Calculated properties

With PET-MAD-S 1.6 (machine-learned potential), we obtain for SrCuIn2Ge (I4mm) (remark: without LO-TO splitting) a maximum zone-center phonon frequency (no LO-TO splitting) of 221 1/cm.